Simulation summary

| Crystal | Space group | Theory | Result |
|---|---|---|---|
| SrAl2P2 | P63/mmc | r2SCAN+D3(BJ) | m_e* 0.40 m_0 |
| Ta2Ni2GeSi | Pmc21 | HSE06 | E_f -0.64 eV atom⁻¹ |